Computed values

Crystal, Case, Functional, Remark, Harmonic vibrational frequency [cm-1]
amorphous SiO2 with 4.1 OH/nm², "band of the bend of OH bonded to Hf and Si (the lower in wavenumber of 2 such; one mode per cell) at the reacting site after the step (O)2HfCl2* + H2O → (O)2HfCl(OH)* + HCl (earlier: HfCl4 binds at O-H and loses Cl as HCl, then the grafted group loses Cl as HCl to another O-H), computational cell 1.5 nm² in area", rev-vdW-DF2, "such values missed their lab check in r2SCAN+rVV10; one small patch, and a learned potential made the glass; the product may have lower forms; less sure, as it couples to atoms that were held", 492